crystal  theory  remark  result
P63/mmc MoS2(0001) on R-3m NaN3(11-20)  r2SCAN+rVV10  -  work of separation W_sep 0.223 J/m2; minimum distance across the interface d_min 3.10 Å; dipole potential step across the interface 0.0460 eV
P63/mmc Mg(0001) on Cmcm CrB(010), fit 3  r2SCAN+rVV10  -  work of separation W_sep 3.35 J/m2; minimum distance across the interface d_min 2.46 Å; Φ(film) − Φ(substrate) -0.337 eV
R-3m Bi(01-12) on F-43m BeS(110)  r2SCAN+rVV10  this method failed a lab check: work of separation  work of separation W_sep 0.307 J/m2
RbHoO2 (0001) deposited on t-ZrO2 (001)  r2SCAN+rVV10  -  work of separation W_sep 0.251 J/m2; minimum distance across the interface d_min 3.05 Å; dipole potential step across the interface -1.97 eV